Simulation summary

r2SCAN run on Y₄Pt₃ (P4/mmm) finished: crystallographic density Dx = 9.41 g/cm3, signed distance to the hull of all other phases (positive above) = 99 meV per atom, cohesive energy per atom = 5.89 eV atom⁻¹, Fermi-level density of states = 0.87 per eV per atom
r2SCAN+rVV10 run on H3BO3 (P-1) finished: calculated bandgap energy = 6.79 eV
r2SCAN run on sodium yttrium diphosphate (P2₁) finished: crystallographic density Dx = 3.10 g/cm3, signed distance to the hull of all other phases (positive above) = 21 meV per atom, cohesive energy per atom = 5.77 eV atom⁻¹
r2SCAN run on Zr₂NbVSb₂ (P4̄m2) finished: average volume per atom = 20.3 Å³ per atom
r2SCAN run on CsHgScTe3 (Cmcm) (remark: without LO-TO splitting) finished: highest optical phonon frequency at Γ = 214 cm^-1
r2SCAN run on YMgPdSn (F4̄3m) finished: crystallographic density Dx = 6.84 g/cm3, signed distance to the hull of all other phases (positive above) = 260 meV per atom, cohesive energy per atom = 3.84 eV atom⁻¹, Fermi-level density of states = 0.38 per eV per atom
r2SCAN+rVV10 run on BaCrS2 (P4/nmm) finished: net magnetic moment μ = 0.00 Bohr magnetons per atom
anisotropic Eliashberg theory in r2SCAN run on ordered SnSb₀.₅As₀.₅ (R3̄m) finished: r2SCAN superconducting critical temperature from the anisotropic Eliashberg equations = 1.7 K